Simulation summary

Compound  System  Method  Result
gaseous CFI2⁺  singlet, cation of: fluorodiiodomethyl radical  ωB97X-D3(BJ)  interatomic distance d(C-F) 1.278 Å; C–I distance (center to ligand) 1.997 Å; F–C–I angle 117 degrees; angle I-C-I 125 degrees
gaseous CFBr⁻  doublet, anion of: bromofluoromethylene  ωB97X-D3(BJ)  interatomic distance d(C-F) 1.373 Å; interatomic distance d(C-Br) 2.217 Å; Br–C–F angle 102 degrees
gaseous CFCl2Br  name: bromodichlorofluoromethane  ωB97X-D3(BJ)  interatomic distance d(C-F) 1.342 Å; C–Cl distance (center to ligand) 1.755 Å; interatomic distance d(C-Br) 1.928 Å; Br–C–Cl angle 110 degrees; Br–C–F angle 108 degrees; angle Cl-C-Cl 111 degrees